First-principles data

Calculations on SrSnSeS in Cm with PET-OMAD-S (machine-learned potential) yield a formation energy of -1.30 eV/atom. Calculations on an ultrathin sheet of ThOHCl in R-3m (3-layer) with TM yield an electron affinity of 3.93 eV. With HISS, we obtain for Pd incorporated on the Ni sublattice (PdNi) (11-fold site) in YNi2Zn in Pmma (12.5% Pd doping) a density of states within about 0.4 eV of the Fermi level of 0.465 states/eV per atom. With PBEsol, we obtain for the (10-10) BaGa5 surface in P6/mmm (7.9 Å thick film) (remark: doubtful) a density of states within about 0.2 eV of the Fermi level of 0.300 states/eV per atom. Calculations on an ultrathin sheet of HfSeTe in P-3m1 (5-layer) with r2SCAN+rVV10 (remark: doubtful: the gap is so narrow that the bands may be crossed or inverted) yield a theoretical band gap of 0.08 eV. With HISS, we obtain for the (010) HgZnS2 surface in Cm (7.9 Å thick film) a theoretical smallest direct gap of 2.742 eV. With HISS, we obtain for ZrSSe in P2/m a theoretical smallest direct gap of 1.718 eV and a hole mass (harmonic mean over directions) of 0.319 m_e. Calculations on Sn6AsTe3S2 in C2/m with r2SCAN yield a volume of 27.9 Å³/atom. Calculations on BaIrIn2 in R3m with r2SCAN+SOC yield a density of states within about 0.2 eV of the Fermi level of 0.545 states/eV per atom and a mean Fermi velocity of 4.205 10⁵ m/s. Calculations on the (110) Y3Zn2Al3 surface in Cmcm (8.1 Å thick film) with HSE06 (remark: doubtful: it includes the strain energy of another functional's geometry) yield a surface energy of 1.41 J/m2. Calculations on Pd substituting for Ni in Ni2GaSi in P4/mmm (1 in 16) with LDA yield a density of states within about 0.4 eV of the Fermi level of 0.277 states/eV per atom. With r2SCAN, we obtain for the (110) MgTiZn2 surface in Fm-3m (4.5 Å thick film) a density of states within about 0.2 eV of the Fermi level of 0.935 states/eV per atom. Calculations on Sc2IrNi3 in R-3m with r2SCAN yield a density of states within about 0.4 eV of the Fermi level of 0.854 states/eV per atom, a shear modulus (Hill average) of 69.40 GPa, a Young's modulus (Hill average) of 184.1 GPa, an elastic constant C11 of 272.8 GPa, an elastic constant C12 of 133.0 GPa and an elastic constant C13 of 121.7 GPa. Calculations on the (111) RuIr3 surface in Pm-3m (6.6 Å thick film) with HSE06 yield a density of states within about 0.2 eV of the Fermi level of 0.828 states/eV per atom. Calculations on Sc6AlN7 in R-3m with r2SCAN yield a theoretical widest gap near the Fermi level of 0.453 eV and a theoretical gap between filled and empty levels of 0.453 eV. Calculations on GdFe2B2 in I4/mmm with HSE06 yield a theoretical band gap of 0.00 eV. With PBEsol, we obtain for Ga2Al2NP3 in P3m1 an elastic constant C44 of 42.50 GPa, a Poisson's ratio (Hill average) of 0.286, a Vickers hardness (empirical estimate) of 7.375 GPa, a longitudinal speed of sound in a polycrystal of 6.802 km/s, a transverse speed of sound in a polycrystal of 3.721 km/s and an elastic Debye temperature of 474.3 K. Calculations on the (110) Ba2EuReO6 surface in Fm-3m (8.9 Å thick film) with HSE06 (remark: not the ground state; doubtful) yield a theoretical band gap of 0.40 eV. With HSE06, we obtain for GaSbO4 in Pnc2 a theoretical band gap of 3.15 eV. Calculations on the (110) Co2NiGa3 surface in P4/mmm (7.9 Å thick film) with HISS (remark: doubtful: it includes the strain energy of another functional's geometry) yield a surface energy of -0.01 J/m2. With PBEsol, we obtain for the (110) surface of AgHS in Ama2 (8.6 Å film) a surface energy of 0.16 J/m2. Calculations on As incorporated on the Ge sublattice (AsGe) (site 1 of 3) in La2Pt3HfGe4 in C222 (1/12 substitution) with optB88-vdW (remark: doubtful: it includes the strain energy of another functional's geometry) yield a substitution energy of 0.15 eV. Calculations on the (11-20) MnFePdNi surface in P3m1 (3.8 Å thick film) with PBEsol yield a surface energy of 2.43 J/m2. Calculations on the (10-10) Rb3Na2AuSb2 surface in R-3m (8.3 Å thick film) with HISS yield a theoretical band gap of 0.00 eV.